Calculated properties

At the HSE06 level, Mo on Nb's site in B-Nb2O5 (C2/c) shows a distance from the Mo atom to its nearest neighbour, O (charge +1) of 1.71 Å, a displacement of the Mo atom from the lattice site (charge +1) of 0.03 Å, a distance from the Mo atom to its nearest neighbour, O (charge 0) of 1.70 Å, a displacement of the Mo atom from the lattice site (charge 0) of 0.06 Å, a distance from the Mo atom to its nearest neighbour, O (charge -1) of 1.82 Å and a displacement of the Mo atom from the lattice site (charge -1) of 0.12 Å.
According to r²SCAN, a molybdenum substitutional on titanium (MoTi) in rhombohedral ordered PbZr0.5Ti0.5O3 (#160) has a distance from the Mo atom to its nearest neighbour, O (charge -1) of 2.07 Å and a displacement of the Mo atom from the lattice site (charge -1) of 0.10 Å.
At the r²SCAN level, Mo on Y's site in rhombohedral YOF (R-3m) shows a distance from the Mo atom to its nearest neighbour, O (charge +3) of 1.79 Å, a displacement of the Mo atom from the lattice site (charge +3) of 0.27 Å, a distance from the Mo atom to its nearest neighbour, O (charge +2) of 1.83 Å, a displacement of the Mo atom from the lattice site (charge +2) of 0.23 Å, a distance from the Mo atom to its nearest neighbour, O (charge 0) of 2.09 Å and a displacement of the Mo atom from the lattice site (charge 0) of 0.20 Å.
At the r²SCAN level, a molybdenum substitutional on titanium (MoTi) in tausonite (SrTiO3) shows a distance from the Mo atom to its nearest neighbour, O (charge +1) of 1.89 Å, a displacement of the Mo atom from the lattice site (charge +1) of 0.00 Å, a distance from the Mo atom to its nearest neighbour, O (charge 0) of 1.96 Å, a displacement of the Mo atom from the lattice site (charge 0) of 0.00 Å, a distance from the Mo atom to its nearest neighbour, O (charge -1) of 2.00 Å and a displacement of the Mo atom from the lattice site (charge -1) of 0.00 Å.
According to DD-RSH-CAM, a molybdenum substitutional on yttrium (MoY) in Y3Al5O12 garnet has a distance from the Mo atom to its nearest neighbour, O (charge +3) of 2.00 Å, a displacement of the Mo atom from the lattice site (charge +3) of 0.02 Å, a distance from the Mo atom to its nearest neighbour, O (charge +2) of 2.06 Å, a displacement of the Mo atom from the lattice site (charge +2) of 0.00 Å, a distance from the Mo atom to its nearest neighbour, O (charge +1) of 2.14 Å and a displacement of the Mo atom from the lattice site (charge +1) of 0.00 Å.
At the HSE06 level, molybdenum in an interstitial position (Mo_i) in wurtzite ZnO (#186) (remark: this charge state isn't settled) shows a distance from the Mo atom to its nearest neighbour, O (charge +3) of 2.06 Å.
At the DD-RSH-CAM level, a molybdenum substitutional on magnesium (MoMg) in MgAl2O4 spinel shows a distance from the Mo atom to its nearest neighbour, O (charge -2) of 1.99 Å and a displacement of the Mo atom from the lattice site (charge -2) of 0.49 Å.
At the HSE06 level, a molybdenum substitutional on beryllium (MoBe) in wurtzite BeO shows a distance from the Mo atom to its nearest neighbour, O (charge +1) of 1.88 Å, a displacement of the Mo atom from the lattice site (charge +1) of 0.29 Å, a distance from the Mo atom to its nearest neighbour, O (charge 0) of 1.97 Å, a displacement of the Mo atom from the lattice site (charge 0) of 0.36 Å, a distance from the Mo atom to its nearest neighbour, O (charge -1) of 2.04 Å and a displacement of the Mo atom from the lattice site (charge -1) of 0.10 Å.